DFT results

dehydrated amorphous SiO2 with strained, exposed Si sites and 1.4 free OH/nm², C atom (in C4H10Al; bonded to 2 H, C and Al; one of 2 alike) of reacted AlEt3 (split into C4H10Al (on O) and C2H5 (on Si)), adsorbate coverage of 0.69 per nm²
functional: HSE06 ΔSCF on r2SCAN+rVV10 geometries
remark: its lab check passed, but had no case like this; one small patch, and a learned potential made the glass; the surface is metastable, as it has a lower form; other products may be lower
core-level C 1s binding energy (from the vacuum level of the adsorbate-free surface, calibrated to one measured line): 289.21 eV